First-principles data

- decomposition of adsorbed Ru(CO)3 to adsorbed Ru(CO)2 and adsorbed CO on the Ru(10-15) surface: harmonic transition-state theory on rev-vdW-DF2 (remark: this method missed its lab check on barriers) log10 of the forward rate constant in s⁻¹ at 200 °C 12.9, log10 of the forward rate constant in s⁻¹ at 300 °C 13.0, log10 of the forward rate constant in s⁻¹ at 400 °C 13.0, log10 of the site-normalized backward rate constant in s⁻¹ at unit coverages, 300 °C 10.3
- cyclo[C(C)CHCHCHCH]_ad + O_ad → cyclo[C(C)CCHCHCH]_ad + OH_ad on the (211) surface of Rh: harmonic transition-state theory on optB88-vdW//rev-vdW-DF2 (remark: the same calculation in rev-vdW-DF2 missed its lab check on barriers) common logarithm of the rate constant of the forward reaction in s⁻¹ per site, at 200 °C and unit coverages -2.1, common logarithm of the rate constant of the forward reaction in s⁻¹ per site, at 300 °C and unit coverages 0.5, common logarithm of the rate constant of the forward reaction in s⁻¹ per site, at 400 °C and unit coverages 2.3, log10 of the site-normalized backward rate constant in s⁻¹ at unit coverages, 300 °C 2.5
- H2O* + Cl* → HCl* + OH* on Mo(321): harmonic transition-state theory on RPBE//rev-vdW-DF2 common logarithm of the rate constant of the forward reaction in s⁻¹ per site, at 200 °C and unit coverages 1.6, common logarithm of the rate constant of the forward reaction in s⁻¹ per site, at 300 °C and unit coverages 3.4, common logarithm of the rate constant of the forward reaction in s⁻¹ per site, at 400 °C and unit coverages 4.7, log10 of the site-normalized backward rate constant in s⁻¹ at unit coverages, 300 °C 12.4
- dissociation of adsorbed H2O into adsorbed OH and H on O-precovered Ir(111) (5.8 O atoms per nm²), 1.03 nm² cell: harmonic transition-state theory on rev-vdW-DF2 (remark: this method missed its lab check on clean surfaces' barriers) log10 of the forward rate constant in s⁻¹ at 200 °C 2.9, log10 of the forward rate constant in s⁻¹ at 300 °C 4.6, log10 of the forward rate constant in s⁻¹ at 400 °C 5.7, log10 of the site-normalized backward rate constant in s⁻¹ at unit coverages, 300 °C 7.6